Calculations on Y₂PdZn₃Al₄ [P4̄m2] with r²SCAN yield a density of states at the Fermi level of 0.39 per eV per atom.
Calculations on MnNbPdSe₄ [Cm] with r²SCAN yield a maximum ρλ over the transport axes of 116 ×10⁻¹⁶ Ω m².
With r²SCAN+U, we obtain for Mg₂MnAsO₆ [P1] a calculated min. direct gap of 1.45 eV.
Calculations on C₁₅H₁₂Cl₂N₂O₂ [P1̄] with r²SCAN+rVV10 yield a 2p orbital population per C atom (occupied states) of 2.7, a band center ε_2p − E_VBM of occupied C states of -5.13 eV, a 1s orbital population per H atom (occupied states) of 0.7, a band center ε_1s − E_VBM of occupied H states of -5.97 eV, a 2p orbital population per O atom (occupied states) of 4.4 and a band center ε_2p − E_VBM of occupied O states of -3.80 eV.
With r²SCAN, we obtain for Ag₂BiF₆ [Pmn2₁] a DOS(EF) (with SOC) of 0.25 per eV per atom.
With r²SCAN+rVV10, we obtain for C₁₆H₈Br₄I₃S₁₂ [P1̄] a C 2p contribution to N(EF) in states per eV per C atom of 0.11, a H 1s contribution to N(EF) in states per eV per H atom of 0.002, a S 3p contribution to N(EF) in states per eV per S atom of 0.27, an I 5p contribution to N(EF) in states per eV per I atom of 0.005 and a Br 4p contribution to N(EF) in states per eV per Br atom of 0.031.
Calculations on IrCuZn₂ [I4/mmm] with r²SCAN yield a width of the hyperbolic region of 0.00 eV and an average interband contribution to Im(ε) in the 800–2500 nm range of 25.
With r²SCAN, we obtain for Pt₇InSn₂Bi₂ [I4/mmm] a DOS(EF) (with SOC) of 0.51 per eV per atom.
Calculations on spinel Ho₂CdS₄ with HSE (remark: 4f levels left out) yield a calculated E_gap of 2.05 eV.
With r²SCAN, we obtain for Hf₂CuIn [P4/mmm] a DOS(EF) (with SOC) of 0.58 per eV per atom.
Calculations on YScCF2 [P3m1] with r²SCAN yield a band gap pressure coefficient of 3.0 meV/GPa, a calculated volume deformation potential of the band gap aV of -0.37 eV, a calculated derivative of the smallest direct gap with respect to ln V of -0.21 eV and a bulk modulus (K) of 122 GPa.
With r²SCAN+rVV10, we obtain for tin monoxide [Pca2₁] an in-plane me* of 0.50 m_0, a m*_DOS (electrons) of 1.4 m_0, an electron effective density of states (Nc) at 300 K of 4.2e+19 cm⁻³, an energy separation to the next conduction band of 0.00 eV, a hole effective mass mh* of 0.95 m_0 and a hole mass mh along the layers of 1.3 m_0.